WC run on RhPt8Pd2(100) surface (C2/m), 6.8 Å slab finished: electron work function = 5.1 eV
DFT-PBEsol run on Nb3AuN (R-3m), Al substituting for Au, 1 in 7 finished: energy of substitution = 0.2 eV
MACE-MPA-0 (machine-learned potential) run on A15 V3Sn, Cr on the Sn site, 1 out of 8 finished: energy of substitution = 0.2 eV
DFT-PBEsol run on Mg2C3 (C2/m), W on the Mg site, 1 out of 16 (remark: doubtful) finished: energy of substitution = 2.8 eV
DFT-PBEsol run on HHgOF (Pmn21) (remark: doubtful: the gap is so narrow that the bands may be inverted) finished: hole effective mass (harmonic mean over directions) = 1.308 mₑ
WC run on Y3IrNi2Al3 (P-62m) finished: DOS near E_F (about ±0.4 eV) = 0.789 states/eV per atom
DFT-r2SCAN run on CaSnSeS (I-4m2) finished: heat of formation = -1.4 eV atom⁻¹
DFT-PBEsol run on Mn2Co3Si(010) surface (Cmmm), 11.9 Å slab finished: γ_surf = 2.3 J/m^2
PET-MAD-S 1.6 (machine-learned potential) run on Al2PN(010) surface (Cm), 10.4 Å slab finished: γ_surf = 1.0 J/m^2
DFT-PBEsol run on Ag3SeF2 (Immm) finished: frequency of the lowest Γ-point optical mode (negative values denote imaginary frequencies) = 12.43 cm⁻¹
DFT-PBEsol run on Ba2CuTeO6 (I4/mmm), Nb on the Te site, 1 out of 4 (remark: doubtful: two programs disagree under PBEsol) finished: degree of spin polarisation around E_F = -30.97 %
M05-2X run on MnHfAs2O8 (I-4m2) (remark: not the ground state) finished: calculated widest DOS gap near the Fermi level E_F = 7.736 eV, calculated occupied-unoccupied gap = 7.736 eV, maximum local spin moment = 4.620 μ_B
DFT-HSE06 run on SrYAuSe3 (Cmcm), Lu on the Y site, dopant: Lu, 16.7% finished: a-axis lattice constant = 4.136 Å, cell length b = 13.81 Å, c = 10.70 Å, average bond length at the dopant site (6 nearest neighbors) = 2.874 Å, change in cell volume per atom = -0.102 %
DFT-r2SCAN run on NbRuRhAl(110) surface (P4mm), 6.3 Å slab finished: γ_surf = 2.2 J/m^2
HSE12 run on Hf2Co2Zn(100) surface (Immm), 8.0 Å slab finished: electron work function = 4.3 eV
DFT-HSE06 run on RbSnCl3 (P21/m), (100) surface, 11.0 Å film finished: E_vac − E_VBM = 6.5 eV